With HISS, we obtain for an O vacancy with 2 neighboring O replaced by 2 N, near the a-Al2O3/a-InGa3Zn2O8 interface (0.3 Å into the amorphous InGa3Zn2O8 from interface 1) (remark: one site in one model; a metastable level in HSE06; involves a charge at which two N have bonded as N2 or its anion; the defect moves or rebonds away from this site; includes a wider rearrangement of the stack; an unsure charge correction; the same calculation in HSE06 missed its lab check) a (+6/+5) charge transition level above the a-InGa3Zn2O8 VBM of 2.36 eV.